Crystal & Case & Theory & Remark & Intrinsic coercive field from the path's steepest slope (forward) [MV/cm] & Intrinsic coercive field from the path's steepest slope (backward) [MV/cm] \\
\hline
vacancy-compensated Mg-doped Pca2₁ ZrO$_{2}$, Mg on 3.12% of cation sites and vacancies on 1.56% of O sites & (001) film at +2% biaxial strain, one quasi-random Zr31MgO63 cell, uniform polarization reversal with oxygen crossing the cation planes, through Pbcm & r2SCAN & the same calculation in r2SCAN+rVV10 missed its lab check; real films switch at far lower fields & 14.6 & 14.6 \\